Calculations on La2YAg2 in P2_1/m, no. 11 with r²SCAN yield an unscreened Drude plasma frequency ħω_p of 2.64 eV, a smallest principal Drude plasma energy ħω_p of 2.39 eV, a position of the lowest plasmon resonance of 10.77 eV, a Q_LSP (−ε′/ε″) at 633 nm of 0.51, a percentage of solar radiation absorbed by an opaque slab of 36 % and a luminous transmittance T_lum for a 10 nm thin film of 29 %.
With r2SCAN+rVV10, we obtain for InGaAsP in R3m, no. 160 an As 4s electron count per atom (filled states) of 1.4, a centre of gravity of the occupied As 4s states with respect to the top of the valence band of -10.89 eV, an As 4p electron count per atom (filled states) of 3.8, a centre of gravity of the occupied As 4p states with respect to the top of the valence band of -2.86 eV, a P 3p electron count per atom (filled states) of 3.7 and a centre of gravity of the occupied P 3p states with respect to the top of the valence band of -3.39 eV.